r2SCAN+rVV10 run on a-SiCN:H with 39 at.% H (modeled as Si₃₆N₂₂C₂₈H₅₄), reaction Si-CH3 + CH3OH → Si-OCH3 + CH4 of one molecule with one Si-CH3 bond, molecule-free starting structure, one bond selected as typical: 1.87 Å long, 1 N and 3 C on the Si to be attacked, 3 H and 1 Si on the outgoing C, whose other bonds lie at 111°, 111° and 112° to it (remark: the glass is a bond-switching model) finished: q_Bader(attacked Si) = 2.88 e, net atomic charge of the leaving C from Bader analysis = -0.70 e
r2SCAN+rVV10 run on hydrogenated amorphous silicon carbide (SiC:H) with 42% H (modelled as Si40C44H60), reaction Si-C + H2O → Si-OH + H-C of one molecule with one Si-C bond, at one 1.92 Å bond picked for a low transition state, with the attacked Si bonded to 1 H and 3 C, and the leaving C to 4 Si at angles of 82°, 110° and 130° to the bond, before the molecule comes (remark: the glass is a bond-switching model) finished: q_Bader(attacked Si) = 2.71 e, net atomic charge of the leaving C from Bader analysis = -2.68 e
r2SCAN+rVV10 run on amorphous SiOCN network in which 11% of the atoms are hydrogen (simulation cell Si₄₀O₄₀N₁₈C₁₀H₁₄), reaction Si-C + H2O → Si-OH + H-C of one molecule with one Si-C bond, reaction product from one 1.98 Å bond picked for low TS energy, with 3 O and 1 C on the attacked Si and 2 H and 2 Si on the leaving C, whose other bonds made 101°, 102° and 140° with the reacting bond (remark: the glass is a bond-switching model) finished: q_Bader(attacked Si) = 3.25 e, net atomic charge of the leaving C from Bader analysis = -0.75 e, Bader charge on the O atom of the molecule = -1.44 e, QTAIM charge of the transferred H atom = 0.09 e
r2SCAN+rVV10 run on amorphous silicon oxycarbide with 9% C and no H (modelled as Si42C10O64), reaction Si-C + H2O → Si-OH + H-C of one molecule with one Si-C bond, at one 1.98 Å bond picked for a low product, with the attacked Si bonded to 3 O and 1 C, and the leaving C to 4 Si at angles of 108°, 108° and 120° to the bond, in the product (remark: the glass is a bond-switching model) finished: q_Bader(attacked Si) = 3.25 e, net atomic charge of the leaving C from Bader analysis = -2.18 e, Bader charge on the O atom of the molecule = -1.46 e, QTAIM charge of the transferred H atom = 0.08 e
r2SCAN+rVV10 run on hydrogenated amorphous silicon (a-Si:H) containing 10% hydrogen (H₁₂Si₁₀₈ supercell), reaction Si-H + H2 → Si-H + H2 of one molecule with one Si-H bond, at one 1.49 Å bond picked for a low transition state, with the attacked Si bonded to 2 H and 2 Si, and the leaving H to 1 Si, with the molecule beside it, before it reacts (remark: a learned potential made the glass) finished: q_Bader(attacked Si) = 1.41 e, net atomic charge of the leaving H from Bader analysis = -0.65 e, net Bader charge on the reacting molecule's attacking H = -0.02 e, QTAIM charge of the transferred H atom = 0.00 e
r2SCAN+rVV10 run on borosilicate glass with an atomic ratio B:Si = 4:15 (modeled as Si₃₀B₈O₇₂), reaction Si-O + HF → Si-F + H-O of one molecule with one Si-O bond, at one 1.63 Å bond picked for a low product, with the attacked Si bonded to 4 O, and the leaving O to 1 B and 1 Si at an angle of 137° to the bond, with the molecule beside it, before it reacts (remark: the glass is a bond-switching model) finished: q_Bader(attacked Si) = 3.26 e, net atomic charge of the leaving O from Bader analysis = -1.61 e, Bader charge on the F atom of the molecule = -0.80 e, QTAIM charge of the transferred H atom = 0.76 e
r2SCAN+rVV10 run on amorphous organosilicate dielectric (SiCOH) averaging 0.67 methyl groups per silicon atom (simulated as Si₂₇C₁₈O₄₅H₅₄), reaction Si-O + NH3 → Si-NH2 + H-O of one molecule with one Si-O bond, in the product structure for one 1.63 Å bond of the attacked SiO4 unit, selected for low transition-state energy, the leaving O bridging 2 Si at an angle of 126° (remark: the glass is a bond-switching model) finished: q_Bader(attacked Si) = 3.23 e, net atomic charge of the leaving O from Bader analysis = -1.48 e, Bader charge on the N atom of the molecule = -1.62 e, QTAIM charge of the transferred H atom = 0.64 e
r2SCAN+rVV10 run on x = 1.5 composition of a-SiOₓ modeled by Si₄₄O₆₆, reaction Si-O + HF → Si-F + H-O of one molecule with one Si-O bond, at one 1.65 Å bond picked for a low product, with the attacked Si bonded to 2 O and 2 Si, and the leaving O to 2 Si at an angle of 153° to the bond, at the transition state (remark: the glass is a bond-switching model) finished: q_Bader(attacked Si) = 1.76 e, net atomic charge of the leaving O from Bader analysis = -1.56 e, Bader charge on the F atom of the molecule = -0.81 e, QTAIM charge of the transferred H atom = 0.68 e